Simulation summary

According to HSE06, the lithium-lithium pair (Li_Ga–Li_i) in monoclinic Ga2O3 (charge 0, spin 1/2, on the Ga site with 4 O at a mean 1.84 Å, about C1 symmetry, nucleus: Ga with 6 O at 1.93 to 2.06 Å, 2.0 Å from the atom with the most spin) (remark: a lower, rearranged state exists; the isotropic part lacks core polarization) has a ⁶⁹Ga isotropic hyperfine coupling of -62.9 MHz and an anisotropic part (A∥ − a_iso)/2 of the ⁶⁹Ga hyperfine interaction of 0.34 MHz.

At the HSE06 level, the manganese-vacancy pair (Mn_Ga–Va_N) in α-GaN (charge +2, spin 3/2, about Cs symmetry, nucleus: Ga with 4 N at 1.93 to 1.99 Å, 3.17 Å from the atom with the most spin, mean of 2 alike) (remark: may be spin-contaminated; the isotropic part lacks core polarization) shows a ⁶⁹Ga isotropic hyperfine coupling of 21.8 MHz and an anisotropic part (A∥ − a_iso)/2 of the ⁶⁹Ga hyperfine interaction of 1.50 MHz.

According to r2SCAN on HSE06 geometries, a titanium-for-gallium substitution (Ti_Ga) in zincblende AsGa (charge -1, spin 1, about Td symmetry, nucleus: Ga with 4 As at 2.42 to 2.47 Å, 4.03 Å from the atom with the most spin, mean of 12 alike) (remark: the isotropic part lacks core polarization; in a test radical the isotropic part was over 25% off the all-electron value) has a ⁶⁹Ga isotropic hyperfine coupling of 70.1 MHz and an anisotropic part (A∥ − a_iso)/2 of the ⁶⁹Ga hyperfine interaction of 1.23 MHz.